Simulation summary

[PET-OMat-S (machine-learned potential)] Sr3MgFe2O6 (P4/mmm): average volume per atom = 14.3 Å^3/atom
[PBE] LiTaO3 (Pnma): lattice constant a = 5.115 Å, cell length b = 8.851 Å, length of lattice vector c = 4.742 Å, crystal density = 7.297 g cm⁻³, average nearest-neighbor distance = 1.951 Å, shortest Ta–X distance (X any atom) = 1.919 Å [observed: LiTaO3 (3m, R3c): density 7.45 g/cm³ (single crystal)]
[rSCAN] barium zirconium titanium selenide (Ba3ZrTi2Se9) (#99): electronic DOS in a window of about ±0.4 eV centered on the Fermi energy = 0.188 states/eV per atom
[AM05] calcium silver cobalt arsenide (CaAgCoAs2) (#119), -1.5% isotropic strain within the (001) plane: electronic DOS in a window of about ±0.4 eV centered on the Fermi energy = 0.752 states/eV per atom, highest spin magnetic moment among all atomic sites = 1.203 μB
[PBEsol] Ti4CN3 (#65), +0.8% isotropic strain within the (010) plane: average volume per atom = 9.6 Å^3/atom
[SCAN] barium strontium hafnium oxide (BaSrHf2O6) (#123), shear strain of +2.4% between the [110] and [001] directions (remark: doubtful: the result may have an error that comes from the set-up or the analysis): electron band mass = 0.48 mₑ
[PBE+D3] double perovskite Cs2AgSbBr6: c44 = 10.42 GPa, Voigt-Reuss-Hill Poisson ratio ν_VRH = 0.310, polycrystalline longitudinal sound velocity = 3.061 km/s, shear sound speed (polycrystalline) = 1.607 km/s, θD from elastic constants = 161.6 K
[PW91+U] KEuHfWO6 (#216), at a pressure of 6 GPa (remark: doubtful): electronic DOS in a window of about ±0.2 eV centered on the Fermi energy = 0.196 states/eV per atom, near-EF spin polarization = 0.86 %
[SevenNet-l3i5 (machine-learned potential)] ordered CdSe0.5Te0.5 (#156): average volume per atom = 33.2 Å^3/atom
[rev-vdW-DF2] barium ruthenium nitride (BaRuN2) (#160): average volume per atom = 17.1 Å^3/atom
[LDA] AgCuAl4 intermetallic (#97): average volume per atom = 15.5 Å^3/atom
[PBEsol] Al3N2P (#156): B0 = 131 GPa